First-principles data

compound; symmetry; theory; mean distance from the Ti site to its 2 nearest neighbours [Å]
K2TiCl2I4; C2/m; r²SCAN; 2.308